DFT results

r2SCAN gives the (01-12) surface of Zr2Fe3Co (R-3m, #166) a surface formation energy of 2.45 J/m^2.